Computed values

A surface Zr atom (bonded to 6 O, and to N of the adsorbate; 1.8 Å below the adsorbate-free surface's top heavy atom) beside intact adsorbed aniline on (-111)-oriented monoclinic ZrO2 after surface hydroxylation (4.5 × 10¹⁴ OH/cm² in bridging sites) (surface coverage 0.75 nm⁻²) was studied in r2SCAN on r2SCAN+rVV10 geometries (remark: a bond of the surface opens), where its ground-state QTAIM charge of Zr equals 2.63 e and its Bader charge of Zr with the core hole (hole charge included) equals 2.66 e. Ni/Si-terminated NiSi(111) with adsorbed Ni(CO)4 was studied in detailed balance with unit sticking on rev-vdW-DF2 (remark: this method missed its lab check on binding energies; some starts fell apart, so it may be short-lived), where its log10 of the rate constant for desorption in s⁻¹ at 200 °C equals 6.6, its log10 of the rate constant for desorption in s⁻¹ at 300 °C equals 8.7 and its log10 of the rate constant for desorption in s⁻¹ at 400 °C equals 10.1. Within PBEsol (partly with r2SCAN force constants) + T-matrix and Boltzmann transport, Ge at the Al position in AlN (aluminum nitride) (q = +1, n_def = 1 × 10²⁰ cm⁻³, no scattering by free carriers) (remark: the same calculation in r2SCAN missed its lab check on dopants that give free carriers; the defect's scattering is probably a little low) is found to have a mean phonon-defect scattering rate τ⁻¹ at a frequency of 2 THz of 0.48 ns⁻¹, a mean phonon-defect scattering rate τ⁻¹ at a frequency of 3 THz of 3.2 ns⁻¹, a mean phonon-defect scattering rate τ⁻¹ at a frequency of 4 THz of 15 ns⁻¹, a mean phonon-defect scattering rate τ⁻¹ at a frequency of 6 THz of 140 ns⁻¹, a mean phonon-defect scattering rate τ⁻¹ at a frequency of 8 THz of 62 ns⁻¹ and a mean phonon-defect scattering rate τ⁻¹ at a frequency of 12 THz of 45 ns⁻¹. A Sn atom (bonded to 4 Cl, and to N of the surface) of intact adsorbed SnCl4 on NH2- and NH-covered beta-phase Si3N4(0001) (6.0 and 6.0 per nm², respectively) (surface coverage 0.67 nm⁻²) was studied in PBEsol ΔSCF on r2SCAN+rVV10 geometries (remark: not checked against measurements; less sure, as electrons probably drifted into a level that the hole pulls down), where its Sn 3d5/2 XPS peak shift in binding energy, referenced to Sn with 4 bonded Cl neighbours in SnCl4 vapour equals -3.23 eV. AlMeCl2 adsorbed on a free monolayer of MoS2 (coverage 0.72 per nm², intact) was studied in r2SCAN+rVV10, where its distortion energy of the surface on adsorption equals 0.02 eV, its adsorbate preparation energy equals 0.22 eV, its E_int between the deformed adsorbate and surface equals -0.88 eV and its nonlocal dispersion contribution to the adsorption energy equals -0.35 eV. the nitrogen-on-oxygen substitutional defect in amorphous indium-gallium-zinc oxide (In:Ga:Zn molar ratio of 1:2:1) (on O site, pre-defect bond distances to Ga/Zn/In = 1.84/1.92/2.10 Å) was studied in HSE06 (relaxed in HSE06) (remark: a learned potential made the glass; not checked against measurements, and a related check on crystals missed; the RPA puts such levels lower in energy; one site in one model; includes a lasting rearrangement of the glass), where its (+/-) thermodynamic transition level below the conduction band edge equals 1.12 eV. Within r²SCAN, C at the Ga position in α-gallium oxide (space group R-3c) is found to have a Bader charge of the C atom in charge state +1 of 2.34 e. Within scalar-relativistic CCSD(T), a single gas-phase pair of neutral B and P atoms (vs. Ecm, classical scattering on the repulsive part of V(r), lowest state found) (remark: not checked against measurements; less sure, as one determinant describes the pair poorly) is found to have a momentum-transfer cross section at 3000 eV of 0.122 Å².